Simulation summary

When Fe2Pd3Zn (space group P4/mmm) is calculated with HSEsol, the mean atomic volume is 13.7 Å³/atom. When Mg2SiGeSb4 (space group I-4) is calculated with PBEsol, the mean atomic volume is 30.5 Å³/atom.